DFT results

* N on Si's site near the interface of pseudomorphic Si0.75Ge0.25 on Si(001), 0.3 Å into the Si0.75Ge0.25 from interface 1, at a site bonded to 1 Ge + 3 Si: HSE06 (remark: one site in one model; this method missed its lab check) A$_{iso}$(73Ge) of the atom with the highest spin population, q = 0 -111.8 MHz